| Crystal | Case | Functional | Remark | Zn 2p3/2 binding energy (referenced to the vacuum level of the adsorbate-free surface, calibrated to one measured line) [eV] |
|---|---|---|---|---|
| bare amorphous InGaZnO4 | surface Zn atom (bonded to 3 O; 1.7 Å below the adsorbate-free surface's top heavy atom) beside intact adsorbed SiMe3(NHSiMe3), coverage 0.86 per nm² | PBEsol ΔSCF on r2SCAN+rVV10 geometries | its lab check passed, but had no case like this; one small patch, and a learned potential made the glass; its calibration, in a metal, may not carry over; a bond of the surface opens | 1027.86 |
| hydroxylated wurtzite ZnO(0001) (5.6 bridging OH/nm²) | surface Zn atom (bonded to 4 O; 1.3 Å below the adsorbate-free surface's top heavy atom; one of 3 alike) beside the adsorbed product of the step OH* + EtSH → SEt* + H2O, coverage = 0.92/nm2 | r2SCAN ΔSCF on r2SCAN+rVV10 geometries | its lab check passed, but had no case like this; the slab has an unscreened polarization field; the slab's own field lowers the top's lines by roughly 0.2 eV against the substrate's; its calibration, in a metal, may not carry over; the product may have lower forms | 1024.66 |